Computed values

Task: estimate the r2SCAN+D3(BJ) result for a (112̄0)-oriented surface of LiNbO₂ (lithium niobite) (R3m) (7.2 Å film).
Answer: specific surface energy 2.8 J/m^2

Q: What does DFT-r2SCAN give for Co₂PtNi₃(010) (Amm2) (6.4 Å film)?
A: The specific surface energy is 2.3 J/m^2.

Q: What does PET-OMat-S (machine-learned potential) give for Cu₂InFeSe₄(100) (I4̄2m) (8.5 Å film)?
A: The specific surface energy is 0.6 J/m^2.

Task: estimate the r2SCAN+SOC result for TiAgAl₂(100) (I4̄m2) (9.7 Å film).
Answer: specific surface energy 1.7 J/m^2

Q: What does DFT-PBEsol give for ordered Cd₀.₆Hg₀.₄Se(112̄0) (R3m) (6.5 Å film)?
A: The specific surface energy is 0.3 J/m^2.

Q: What does DFT-PBEsol give for EuCdPb(112̄0) (P6₃mc) (5.0 Å film)?
A: The specific surface energy is 0.8 J/m^2.

Q: What does PET-OMat-S+D3(BJ) (machine-learned potential) give for a (010)-oriented surface of NdO₂ (neodymium dioxide) (C2/m) (4.0 Å film)?
A: The specific surface energy is 1.2 J/m^2.

Task: estimate the DFT-PBEsol result for ScPtGaAl(010) (Cmc2₁) (9.7 Å film).
Answer: specific surface energy 1.6 J/m^2

Q: What does DFT-r2SCAN give for Sr₂Pb(001) (Pnma) (10.1 Å film)?
A: The specific surface energy is 0.5 J/m^2.

Q: What does DFT-HSE06 give for the (101) surface of MnFe2Ni3 (P4/nmm) (9.9 Å film) (remark: doubtful: it includes the strain energy of another functional's geometry)?
A: The specific surface energy is 1.6 J/m^2.

Task: estimate the PET-OMAD-S+D3(BJ) (machine-learned potential) result for wurtzite gallium phosphide(112̄0) (P6₃mc) (3.8 Å film).
Answer: specific surface energy 1.0 J/m^2
In the lab, GaP (F-43m) shows a surface energy of 1.5 J/m² (single crystal, (110) face, indentation bend fracture).

Task: estimate the DFT-PBEsol result for a (112̄0)-oriented surface of PdAs₂O₆ (palladium metaarsenate) (P3̄1m) (4.9 Å film) (remark: doubtful: the reference from which the result counts may be unsound).
Answer: specific surface energy 0.5 J/m^2

Q: What does PET-OMat-S (machine-learned potential) give for Fe₄Pt₅Ni(101) (P4/mmm) (10.6 Å film)?
A: The specific surface energy is 2.1 J/m^2.

Q: What does HSE12 give for CaPt₂AlSi(100) (P4/nmm) (4.1 Å film) (remark: doubtful: it includes the strain energy of another functional's geometry)?
A: The specific surface energy is 1.2 J/m^2.

Task: estimate the SevenNet-0 (machine-learned potential) result for Ni₅Ga₂Sb(100) (I4/mmm) (3.7 Å film).
Answer: specific surface energy 1.3 J/m^2

Q: What does PET-OMat-S (machine-learned potential) give for HgGa₄P₄Se(112̄0) (R3m) (7.8 Å film)?
A: The specific surface energy is 0.5 J/m^2.